Formula; Space group; Method; Modulus of rigidity [GPa]; Young's modulus of elasticity [GPa]
Pd6Sn2Sb; P-62m; r²SCAN; 36.1; 100